Simulation summary

## PbSi5 (Fmm2, No. 42)
r²SCAN results
energy of formation: 0.28 eV per atom

## V4Mn5O12 (C2/c)
mBEEF results
remark: doubtful: it includes the strain energy of another functional's geometry
energy of formation: -2.35 eV per atom